{"formula": "tetragonal Ni3Co2", "sg": "I4/mmm", "xc": "PBEsol+DMFT", "largest persistent d-electron local moment in the paramagnet [μ_B]": 1.104, "largest instantaneous d-shell moment m_inst [μ_B]": 1.698, "quasiparticle mass renormalization": 2.534}
{"formula": "CaRuCoSi2", "sg": "I-4m2", "xc": "PBEsol+DMFT", "largest persistent d-electron local moment in the paramagnet [μ_B]": 0.097, "largest instantaneous d-shell moment m_inst [μ_B]": 1.383, "quasiparticle mass renormalization": 1.163}